Calculated properties

1. magnesite (MgCO3) in R-3c, neutral Li interstitial, 40-atom cell: GGA-PBE largest displacement of a host atom 0.401 angstrom
2. W3Ge2Si4 (010) in C2/m, 9.2-Å-thick slab: GGA-PBEsol work function 4.52 eV
3. B3 AlSb, point defect V(Sb) (q = 0), supercell of 32 atoms, under antimony-rich conditions: GGA-PBEsol ΔE_f 3.63 eV
4. ordered Mg0.4Cd0.2Hg0.4S0.4Te0.6 in Cm: HSE03 (remark: doubtful: it includes the strain energy of another functional's geometry) energy relative to the composition-weighted average of Cd3Hg2S2Te3 and Mg3Hg2S2Te3 in their Cm forms -2.652 meV atom⁻¹
5. HfZr2N3 in P-3m1, point defect Pb(Zr), 1 of 8 replaced: GGA-PBEsol substitutional energy 6.96 eV
6. Cd2TeSe in P-4m2: GGA-PBE Debye temperature derived from elastic moduli 169.2 K
7. PtInAl in I-4m2, at a (001) biaxial strain of +3.6%: GGA-PBEsol average DOS within approximately ±0.4 eV of the Fermi level 0.394 states/eV per atom
8. MnFe6 in C2/m: GGA-PBEsol V/N 10.8 Å^3/atom
9. AgAl in P3m1, point defect Au(Ag) (site 1 of 4), 1 of 16 replaced: r²SCAN average DOS within approximately ±0.4 eV of the Fermi level 0.312 states/eV per atom
10. GaAl2Sb3 in P3m1, point defect Hg(Al) (site 1 of 4), doped with 6.25% mercury: r²SCAN a-axis length 4.347 angstrom, lattice parameter c 21.61 angstrom, ⟨d_NN⟩ (dopant site, 4-fold coordination) 2.779 angstrom, relative change in volume per atom 0.487 %
11. anti-CdCl2-type Cs2O in R-3m, N substituting for O, 25% N: GGA-PBEsol (remark: doubtful) lattice parameter c 20.94 angstrom, relative change in volume per atom 4.329 %
12. YScAl2O6 in R32: SevenNet-l3i5 (machine-learned potential) (remark: doubtful: the cell and its end members may not have kept one structure) energy relative to the composition-weighted average of YAlO3 and ScAlO3 in their R-3c forms 14.96 meV atom⁻¹